zinc-blende AsGa in F-43m, Sn_Ga-v_Ga associate, charge -1, spin 1/2, about C1 symmetry, nucleus: As with 4 Ga at 2.45 to 2.48 Å, 4.07 Å from the atom with the most spin, the lower in isotropic coupling's size of 2 such; HSE06 (remark: probably depends on the cell's size; sensitive to the k-mesh; the isotropic part lacks core polarization; in a test radical the isotropic part was over 25% off the all-electron value); isotropic part of the ⁷⁵As hyperfine interaction 18.9 MHz; axial hyperfine interaction parameter b for ⁷⁵As (where A∥ = a + 2b) 15.2 MHz